Calculated properties

crystal & case & method & remark & lg(k$_{f}$/s⁻¹), ZPE-corrected, at 125 °C & lg(k$_{f}$/s⁻¹), ZPE-corrected, at 400 °C \\
\hline
O-vacancy defect near the interface between HfO$_{2}$ and Ge(001) & 1.2 Å into the amorphous HfO2 from interface 1, the upper (001) face of Ge against HfO2, total charge +1, reaction: H in the O vacancy → the vacancy + H on a nearby anion & HISS + transition-state theory with a kT/h prefactor & one path at one site in one model; not checked against measurements & 8.7 & 10.7 \\